{"formula": "B in place of one Si atom in the top plane of the Si-terminated NiSi2(111) surface", "xc": "rev-vdW-DF2", "remark": "this method missed its lab check on pure metals", "substitution energy (B taken from gaseous BH3 minus 3/2 H2, Si returned to solid Si) [eV]": 0.23, "segregation energy (from the like site 4.6 Å deep, negative if this site is favored) [eV]": -0.20}
{"formula": "Br in place of one Rh atom 2.2 Å below the Rh(111) surface", "xc": "r²SCAN+rVV10 on rescaled rev-vdW-DF2 geometries", "remark": "the same calculation in rev-vdW-DF2 missed its lab check on pure metals; the slab may have a lower magnetic state", "substitution energy (Br taken from gaseous HBr minus ½ H2, Rh returned to solid Rh) [eV]": 3.26, "segregation energy (from the like site 4.3 Å deep, negative if this site is favored) [eV]": -0.18}
{"formula": "Zr substituting for one Ni atom at a depth of 4.2 Å in Al/Ni-terminated NiAl(110)", "xc": "r²SCAN+rVV10 on rescaled rev-vdW-DF2 geometries", "remark": "the same calculation in rev-vdW-DF2 missed its lab check on pure metals", "substitution energy (Zr taken from solid Zr, Ni returned to ferromagnetic solid Ni) [eV]": 2.80}
{"formula": "Sb in place of one Si atom in the top plane of the Si-terminated MnP-type RhSi(011) surface", "case": "unit cell with b < a < c", "xc": "rev-vdW-DF2", "remark": "this method missed its lab check on pure metals", "substitution energy (Sb taken from gaseous SbH3 minus 3/2 H2, Si returned to solid Si) [eV]": -1.66, "segregation energy (from the like site 4.2 Å deep, negative if this site is favored) [eV]": -1.54}
{"formula": "single Sc_Si defect 0.6 Å beneath the Si-terminated (111) surface of C54-TiSi2", "case": "indexed with a < b < c", "xc": "BEEF-vdW on rescaled rev-vdW-DF2 geometries", "remark": "the same calculation in rev-vdW-DF2 missed its lab check on pure metals; the clean surface is partly reconstructed; metastable, as a structure with a displaced host atom lies over 1 eV lower", "substitution energy (Sc taken from solid Sc, Si returned to solid Si) [eV]": 0.62, "segregation energy (from the like site 4.4 Å deep, negative if this site is favored) [eV]": -0.38}
{"formula": "Pd(100) with one top-layer Pd atom replaced by O", "case": "O does not stay on-site when relaxed", "xc": "r²SCAN+rVV10 on rescaled rev-vdW-DF2 geometries", "remark": "the same calculation in rev-vdW-DF2 missed its lab check on pure metals", "substitution energy (O taken from gaseous H2O minus H2, Pd returned to solid Pd) [eV]": 1.48, "segregation energy (from the like site 3.9 Å deep, negative if this site is favored) [eV]": -1.83}
{"formula": "S-doped ferromagnetic Ni(100) (one Ni site substituted, 3.4 Å below the surface)", "xc": "rev-vdW-DF2", "remark": "this method missed its lab check on pure metals", "substitution energy (S taken from gaseous H2S minus H2, Ni returned to ferromagnetic solid Ni) [eV]": 0.25, "segregation energy (from the like site 5.2 Å deep, negative if this site is favored) [eV]": 0.01}
{"formula": "Ni-substituted Al3Ti(110) (Al-terminated, one Al → Ni, site depth 5.4 Å)", "xc": "rev-vdW-DF2", "remark": "this method missed its lab check on pure metals", "substitution energy (Ni taken from ferromagnetic solid Ni, Al returned to solid Al) [eV]": 0.46}
{"formula": "Sn substituting for one Ni atom at a depth of 0.1 Å in Ni/Si-terminated NiSi(010)", "case": "b < a < c setting, Sn relaxes off-site", "xc": "BEEF-vdW on rescaled rev-vdW-DF2 geometries", "remark": "the same calculation in rev-vdW-DF2 missed its lab check on pure metals; metastable, as a structure with a displaced host atom lies lower", "substitution energy (Sn taken from solid α-Sn, Ni returned to ferromagnetic solid Ni) [eV]": 0.32, "segregation energy (from the like site 5.0 Å deep, negative if this site is favored) [eV]": -3.62}
{"formula": "substitutional Ru impurity at a lattice site 2.2 Å beneath the (110) surface of Nb", "xc": "rev-vdW-DF2", "remark": "this method missed its lab check on pure metals", "substitution energy (Ru taken from solid Ru, Nb returned to solid Nb) [eV]": -0.69, "segregation energy (from the like site 4.6 Å deep, negative if this site is favored) [eV]": 0.37}
{"formula": "substitutional Ga impurity at a lattice site 2.2 Å beneath the (110) surface of W", "xc": "BEEF-vdW on rescaled rev-vdW-DF2 geometries", "remark": "the same calculation in rev-vdW-DF2 missed its lab check on pure metals", "substitution energy (Ga taken from gaseous GaH3 minus 3/2 H2, W returned to solid W) [eV]": -0.40, "segregation energy (from the like site 4.4 Å deep, negative if this site is favored) [eV]": 0.14}
{"formula": "Pt in place of one Rh atom 4.3 Å below the Al/Rh-terminated RhAl(110) surface", "xc": "r²SCAN+rVV10 on rescaled rev-vdW-DF2 geometries", "remark": "the same calculation in rev-vdW-DF2 missed its lab check on pure metals", "substitution energy (Pt taken from solid Pt, Rh returned to solid Rh) [eV]": 0.31}
{"formula": "B substituting for one Si atom at a depth of 0.6 Å in Co/Si-terminated CoSi(100)", "xc": "BEEF-vdW on rescaled rev-vdW-DF2 geometries", "remark": "the same calculation in rev-vdW-DF2 missed its lab check on pure metals; the clean slab may be magnetic", "substitution energy (B taken from gaseous BH3 minus 3/2 H2, Si returned to solid Si) [eV]": 0.76}
{"formula": "Ag in place of one Si atom 2.5 Å below the Si-terminated tetragonal MoSi2(112) surface", "xc": "RPBE on rescaled rev-vdW-DF2 geometries", "remark": "the same calculation in rev-vdW-DF2 missed its lab check on pure metals", "substitution energy (Ag taken from solid Ag, Si returned to solid Si) [eV]": 2.92, "segregation energy (from the like site 4.4 Å deep, negative if this site is favored) [eV]": -0.14}
{"formula": "one Sb atom filling a single Al vacancy in the top atomic layer of the Al-terminated (100) facet of RuAl", "xc": "r²SCAN+rVV10 on rescaled rev-vdW-DF2 geometries", "remark": "the same calculation in rev-vdW-DF2 missed its lab check on pure metals", "substitution energy (Sb taken from gaseous SbH3 minus 3/2 H2, Al returned to solid Al) [eV]": -1.29, "segregation energy (from the like site 5.8 Å deep, negative if this site is favored) [eV]": -0.89}
{"formula": "Al_Ta in Al3Ta(110) (Al termination, depth 1.3 Å)", "xc": "BEEF-vdW on rescaled rev-vdW-DF2 geometries", "remark": "the same calculation in rev-vdW-DF2 missed its lab check on pure metals", "substitution energy (Al taken from solid Al, Ta returned to solid Ta) [eV]": 1.45, "segregation energy (from the like site 4.0 Å deep, negative if this site is favored) [eV]": -0.53}
{"formula": "substitutional B on the Ni site 4.4 Å below the Ni-terminated δ-Ni2Si(100) surface", "case": "unit cell with b < a < c", "xc": "rev-vdW-DF2", "remark": "this method missed its lab check on pure metals; the clean slab may be magnetic", "substitution energy (B taken from gaseous BH3 minus 3/2 H2, Ni returned to ferromagnetic solid Ni) [eV]": 1.54}
{"formula": "Ta in place of one Si atom in the top plane of the Si-terminated tetragonal WSi2(112) surface", "xc": "RPBE on rescaled rev-vdW-DF2 geometries", "remark": "the same calculation in rev-vdW-DF2 missed its lab check on pure metals", "substitution energy (Ta taken from solid Ta, Si returned to solid Si) [eV]": 1.27, "segregation energy (from the like site 4.4 Å deep, negative if this site is favored) [eV]": -0.24}
{"formula": "F substituting for one Ta atom at a depth of 3.3 Å in Si-terminated TaSi2(10-12)", "case": "F does not stay on-site when relaxed", "xc": "r²SCAN+rVV10 on rescaled rev-vdW-DF2 geometries", "remark": "the same calculation in rev-vdW-DF2 missed its lab check on pure metals; a host atom moved far off its site; metastable, as the impurity lies lower away from the site", "substitution energy (F taken from gaseous HF minus ½ H2, Ta returned to solid Ta) [eV]": 4.32, "segregation energy (from the like site 4.2 Å deep, negative if this site is favored) [eV]": -0.20}
{"formula": "S in place of one Si atom 3.2 Å below the Si-terminated Mo3Si(110) surface", "xc": "BEEF-vdW on rescaled rev-vdW-DF2 geometries", "remark": "the same calculation in rev-vdW-DF2 missed its lab check on pure metals", "substitution energy (S taken from gaseous H2S minus H2, Si returned to solid Si) [eV]": 2.45}
{"formula": "W in place of one Si atom in the top plane of the Ru/Si-terminated CsCl-type RuSi(110) surface", "xc": "BEEF-vdW on rescaled rev-vdW-DF2 geometries", "remark": "the same calculation in rev-vdW-DF2 missed its lab check on pure metals", "substitution energy (W taken from solid W, Si returned to solid Si) [eV]": 2.07, "segregation energy (from the like site 4.2 Å deep, negative if this site is favored) [eV]": -0.06}
{"formula": "Cu on Ta's site in amorphous Ni50Ta50", "case": "mean over sites", "xc": "DFT-r2SCAN", "remark": "not checked against measurements; a learned potential made the glass; only 2 sites gave a value", "substitution energy (against bulk Cu and bulk Ta) [eV]": 0.15}
{"formula": "Mg in place of one Sc atom 4.9 Å below the Al/Sc-terminated Al3Sc(111) surface", "xc": "RPBE on rescaled rev-vdW-DF2 geometries", "remark": "the same calculation in rev-vdW-DF2 missed its lab check on pure metals", "substitution energy (Mg taken from solid Mg, Sc returned to solid Sc) [eV]": 2.03}
{"formula": "I-substituted PtSi(011) (Si-terminated, one Si → I, site depth 5.1 Å)", "case": "unit cell with b < a < c", "xc": "rev-vdW-DF2", "remark": "this method missed its lab check on pure metals", "substitution energy (I taken from gaseous HI minus ½ H2, Si returned to solid Si) [eV]": 3.51}